Formula, Symmetry, Method, Average distance from Re to its 4 nearest neighbors [Å]
CrO₆Re, P2₁/m, rev-vdW-DF2, 1.863